First-principles data

c-silicon, pair made of an iron interstitial and a hydrogen interstitial, charge +2, spin 3/2, about Cs symmetry, nucleus: Si with 4 Si at 2.34 to 2.36 Å, 4.54 Å from the atom with the most spin by DD-PBE0 on HSE06 geometries => spin-up minus spin-down electron count in the atom's Voronoi cell 0.014 electrons